First-principles data

According to r²SCAN, aluminum interstitial at the 90° Shockley partial in Si in Fd-3m (Burgers vector 1/6⟨112⟩, line along ⟨110⟩, glide plane (111), core structure: glide set, with the double-period reconstruction, one defect per 15.4 Å of line) has a d_min(Al–X) in bulk, X = any neighboring atom, charge state +1 of 2.48 Å and a net charge on the aluminum atom from Löwdin population analysis, for the bulk defect with total charge +1 of 0.24 e.